Computed values

Within HSE06 on r2SCAN+rVV10 geometries, hexagonal WSe2 (2H, P63/mmc) with 6.25% Sb occupancy of the Se site (2.0×10²¹ Sb atoms/cm³) (bulk layered crystal, periodic array of neutral dopants, at the undoped r2SCAN+rVV10 lattice, no spin-orbit coupling) (remark: not checked against measurements) is found to have a number of valence-band holes per acceptor of 1 and a theoretical undoped host band gap of 1.496 eV.
2H-WSe2 (P63/mmc) with Sb on 1% of the Se sites (3.2×10²⁰ cm⁻³) (bulk layered crystal, periodic array of neutral dopants, at the undoped r2SCAN+rVV10 lattice, no spin-orbit coupling) was studied in TASK on r2SCAN+rVV10 geometries (remark: not checked against measurements), where its number of valence-band holes per acceptor equals 1.
Within r²SCAN, the F-43m GaP host with magnesium incorporated at 3.12% of the gallium lattice positions (7.7×10²⁰ cm⁻³) (periodic array of neutral dopants, at the undoped r2SCAN lattice, no spin-orbit coupling) (remark: not checked against measurements) is found to have a number of valence-band holes per acceptor of 1.
Cd-doped GaAlAs2 (P-4m2, 6.25% of Ga sites substituted, 6.8×10²⁰ cm⁻³) (ordered alloy, periodic array of neutral dopants, at the undoped r2SCAN lattice, no spin-orbit coupling) was studied in HSE06 on r2SCAN geometries (remark: not checked against measurements), where its number of valence-band holes per acceptor equals 1 and its theoretical undoped host band gap equals 1.825 eV.
Within TASK on r2SCAN geometries, AlP (F-43m) with Cd on 3.12% of the Al sites (7.6×10²⁰ cm⁻³) (periodic array of neutral dopants, at the undoped r2SCAN lattice, no spin-orbit coupling) (remark: not checked against measurements; one dopant per cell can't show mixed charge states) is found to have a number of valence-band holes per acceptor of 1.
Within LAK on r2SCAN geometries, Zn-doped Si3Ge (P-4m2, 6.25% of Ge sites substituted, 7.5×10²⁰ cm⁻³) (ordered alloy, periodic array of neutral dopants, at the undoped r2SCAN lattice, no spin-orbit coupling) (remark: not checked against measurements) is found to have a number of valence-band holes per acceptor of 2.